Computed values

m-hafnium(IV) oxide, As_O defect, charge +2, spin 1/2, on the O site with 3 Hf at a mean 2.08 Å, about C1 symmetry, nucleus: Hf with 6 O at 2.02 to 2.29 Å and 1 As at 2.83 Å, 2.83 Å from the atom with the most spin by PBEsol on HSE06 geometries (remark: this charge is never the stable one) => N↑ − N↓ in the atom's Voronoi cell 0.096 electrons
amorphous In-Ga-Zn oxide (In:Ga:Zn = 4:2:3), In atom (bonded to 5 O at 2.01 to 2.23 Å), defect-free, quenched sample 4 by LAK on r2SCAN geometries (remark: such values missed their lab check, which had only other elements; a learned potential made the glass) => nuclear quadrupole interaction constant C_Q(¹¹⁵In) -227 MHz
the reaction Mo((CH3)3CN)2(N(CH3)2)2* → Mo(CH3C(CH2)(CH3)N)((CH3)3CN)(N(CH3)2)2* + H* on Mo(110) precovered with 9.1 O per nm², 1.75 nm² cell by rev-vdW-DF2 => C-H bond length in the transition state (breaking bond) 1.62 Å, magnitude of the TS imaginary frequency with the slab atoms held fixed 1030 cm-1, net atomic Bader charges summed over the adsorbate in the transition state -1.26 e, zero-point energy correction to the forward activation energy -0.14 eV
BaPtAs2 in Cmcm, No. 63, r2SCAN-optimized geometry with lattice parameters c < a < b by LAK => a-axis ρ₀λ figure of merit in the constant-mean-free-path approximation 19.3 ×10⁻¹⁶ Ω m², ρ₀λ product along b (constant mean free path approximation) 56.5 ×10⁻¹⁶ Ω m², c-axis ρ₀λ figure of merit in the constant-mean-free-path approximation 16.3 ×10⁻¹⁶ Ω m², resistivity times electron mean free path (same λ for all states, from the directional mean of the conductivity) 22.9 ×10⁻¹⁶ Ω m²
wurtzite ZnO alloyed with Mg at 16.7% of the cation sites, biaxially strained (-2%) (0001) film, single Zn40Mg8O48 SQS, coherent polarization reversal through the layered hexagonal phase by DFT-r2SCAN => half the switched polarization along c 92.3 μC cm⁻²
an isolated pair of neutral Cl and Cs atoms, lowest electronic state found, relative to the separate atoms by scalar-relativistic LDA (remark: not checked against measurements) => pair potential V(r) at r = 0.25 Å 9607.4 eV, pair potential V(r) at r = 0.3 Å 6344.8 eV, pair potential V(r) at r = 0.35 Å 4272.5 eV, pair potential V(r) at r = 0.4 Å 2996.4 eV, pair potential V(r) at r = 0.45 Å 2180.3 eV, pair potential V(r) at r = 0.5 Å 1636.8 eV
hexagonal lanthanum sesquioxide in P-3m1, No. 164, Y_La defect, total magnetization (μB): 0 for q = 0, 1 for q = -1 by DFT-r2SCAN (remark: one charge would lose its carrier to a band; the host also self-traps holes; such energies were too low in their lab check) => photon energy of vertical emission on hole capture at charge -1, if radiative 3.48 eV
H-terminated Si(001)-(2×1) with rebonded SB steps, reaction SiH4(g) + H* → SiH3* + H2(g) (exchange with a surface group; the molecule's Si atom gives one of its own H atoms to the leaving group, and takes the surface's) at a surface Si atom that is rebonded to a step, lateral cell area of 4.73 nm² by r2SCAN+rVV10 => R(Si-Si) in the transition-state geometry, new bond 3.64 Å, d(Si–H) at the TS (bond formed) 2.89 Å, R(H-H) in the transition-state geometry, new bond 1.14 Å, length of the shortest of 3 scissile Si–H bonds in the TS geometry 1.50 Å, length of the longest of 3 scissile Si–H bonds in the TS geometry 1.65 Å, lower bound on the magnitude of the imaginary frequency at the transition state 1068 cm-1
InGaZnO4 in a low-density amorphous state at 5.24 g/cm³, Ga atom (with a share of the trapped electrons; neighbours O at 1.85, 1.96 and 2.06 Å; nearest metal Zn at 2.41 Å; 1.71 Å from the defect) at an O vacancy (charge 0; the missing O was bonded to 2 Ga and 1 Zn; nearest metals Ga at 1.7 Å, Ga at 1.8 Å, Zn at 1.9 Å, Zn at 2.9 Å and Zn at 3.6 Å) by DFT-r2SCAN (remark: not checked against measurements; a learned potential made the glass; with the core hole its sign may differ) => initial-state Ga 1s core-level binding energy shift relative to the Ga average in the defect-free film 0.03 eV, Ga 1s BE shift (initial state only, same atom, defective minus pristine) -0.03 eV
reactant complex of the gas-phase oxidative addition Ir(acac) + HCl → IrH(acac)Cl, singlet; acac: acetylacetonate by ωB97M-V//ωB97X-D3(BJ) (remark: not checked against measurements) => enthalpy change from the free reactants at 298 K -88.1 kJ mol⁻¹
Y/Al co-doped CaTiO3 perovskite (4 Y replacing Ca and 4 Al replacing Ti per 8 f.u.), one SQS supercell relaxed to zero stress, P1 symmetry, pseudocubic a ≤ b ≤ c by PBEsol on r2SCAN+rVV10 geometries (remark: not checked against measurements) => site-averaged aa component of the Ca Born effective charge tensor 2.45 e, site-averaged b-axis Born effective charge of calcium 2.49 e, average Born effective charge of Ca along the c axis 2.59 e, site-averaged aa component of the Y Born effective charge tensor 3.78 e, site-averaged b-axis Born effective charge of yttrium 3.96 e, average Born effective charge of Y along the c axis 3.84 e
tetragonal (P42/nmc) HfO2:Ca with Ca at a cation-site fraction of 6.25% and compensating V_O at an O-site fraction of 3.12%, epitaxial constraint: polar phase (111), biaxial strain 0%, orientation of lowest energy for this phase, 1 SQS, Hf30Ca2O62 by DFT (LDA) (remark: not checked against measurements; the tetragonal cell is distorted, and is tetragonal only on average) => average high-frequency dielectric constant ε_∞ 5.04